## antipolar Pbca HfO2 (001) slab in vacuum (6 cation layers), indexed on a 10.0 × 5.2 × 5.0 Å cell, bare, doped with 1 La for Hf and 1 interstitial H per 52 Å² cell, dopants in the middle layers
r²SCAN+rVV10 results
remark: not checked against measurements; the k-mesh can miss a band edge
ionization energy (IE) on the side with the higher vacuum energy: 7.09 eV
ionization energy of the surface with the lower vacuum level: 6.12 eV
electron affinity of the surface with the higher vacuum level: 3.18 eV
electron affinity χ at the face with the lower vacuum level: 2.22 eV
calculated bandgap energy (counting any surface states): 3.90 eV